Simulation summary

Compound & Symmetry & System & Theory & a$_{iso}$(¹⁴N) [MHz] & ¹⁴N anisotropic hyperfine constant b (A∥ = a + 2b) [MHz] & Quadrupolar coupling constant C$_{Q}$ for nitrogen-14 [MHz] & Asymmetry parameter η & N↑ − N↓ in the atom's Voronoi cell [electrons] & s-orbital spin population in the atom's PAW sphere [electrons] \\
\hline
wurtzite AlN & #186 & rhenium dopant on an aluminum site ($\mathrm{Re_{Al}}$), charge -1, spin 5/2, about C3v symmetry, nucleus: N with 3 Al at 1.84 to 1.85 Å and 1 Re at 2.15 Å, 2.15 Å from the atom with the most spin, mean of 3 alike & HSE06 & 2.11 & -0.20 & 0.66 & 0.22 & 0.203 & 0.004 \\